Simulation summary

DFT (r2SCAN) run on Sr4Ta2O9 (P21/c) finished: net moment = 0.00 μB per atom
DFT (r2SCAN) run on cubic In2C3N6 (Im-3, #204) finished: net moment = 0.00 μB per atom